DFT results

Task: estimate the r²SCAN result for SrCaTeO₅ [P1, triclinic].
Answer: mean atomic volume 15.8 Å^3/atom

Task: estimate the r²SCAN result for weberite-type Gd₃NbO₇ [C222₁, orthorhombic] (pressure: 15 GPa).
Answer: mean atomic volume 12.6 Å^3/atom